First-principles data

Compound & Space group & Functional & Result \\
\hline
RbLiOsO4 & I-4 & r2SCAN + SOC & valence spin splitting 17 meV; valence spin splitting coefficient α 0.11 eV Å; conduction spin splitting 140 meV \\
BaAs2Te2Se6 & P-1 & r2SCAN + SOC & valence spin splitting 0.00 meV; valence spin splitting coefficient α 0.00 eV Å; conduction spin splitting 0.00 meV; conduction spin splitting coefficient α 0.00 eV Å \\
thallium pentasulfide & P212121, orthorhombic & r2SCAN + SOC & valence spin splitting 40 meV; conduction spin splitting 52 meV \\
Cs2SnP2Se6 & P21/c, monoclinic & r2SCAN + SOC & valence spin splitting 0.00 meV; valence spin splitting coefficient α 0.00 eV Å; conduction spin splitting 0.00 meV; conduction spin splitting coefficient α 0.00 eV Å \\
silver indium telluride & P-4m2, tetragonal & r2SCAN + SOC & valence spin splitting 8 meV; valence spin splitting coefficient α 0.77 eV Å; conduction spin splitting 0.00 meV; conduction spin splitting coefficient α 0.43 eV Å \\
Ag2MgGeS4 & I-4 & r2SCAN + SOC & valence spin splitting 6 meV; valence spin splitting coefficient α 0.08 eV Å; conduction spin splitting 0.00 meV \\
CaAgPaS4 & Imma & r2SCAN + SOC & valence spin splitting 0.00 meV; valence spin splitting coefficient α 0.00 eV Å; conduction spin splitting 0.00 meV; conduction spin splitting coefficient α 0.00 eV Å \\
C22H40N4 & P-1, triclinic & r2SCAN + SOC & valence spin splitting 0.00 meV; valence spin splitting coefficient α 0.00 eV Å; conduction spin splitting 0.00 meV; conduction spin splitting coefficient α 0.00 eV Å \\
C22H17As & P21, monoclinic & r2SCAN + SOC & valence spin splitting 0.00 meV; conduction spin splitting 0.00 meV \\
Sr3Ge2O7 & I4/mmm & r2SCAN + SOC & valence spin splitting 0.00 meV; valence spin splitting coefficient α 0.00 eV Å; conduction spin splitting 0.00 meV; conduction spin splitting coefficient α 0.00 eV Å \\
CsAlP2Se7 & C2, monoclinic & r2SCAN + SOC & valence spin splitting 15 meV; conduction spin splitting 13 meV; conduction spin splitting coefficient α 0.30 eV Å \\
Tc(CO)3(OH)·H2O & I-4, tetragonal & r2SCAN + SOC & valence spin splitting 31 meV; valence spin splitting coefficient α 0.12 eV Å; conduction spin splitting 0.00 meV \\